Computed values

aluminum antimonide (AlSb) was studied in r2SCAN + 3- and 4-phonon and isotope scattering (remark: not checked against measurements), where its mean phonon scattering rate at 300 K (0.5 THz) equals 1.6 ns⁻¹, its mean phonon scattering rate at 300 K (1 THz) equals 2.7 ns⁻¹, its mean phonon scattering rate at 300 K (1.5 THz) equals 8.6 ns⁻¹, its mean phonon scattering rate at 300 K (2 THz) equals 19 ns⁻¹ and its mean phonon scattering rate at 300 K (3 THz) equals 14 ns⁻¹.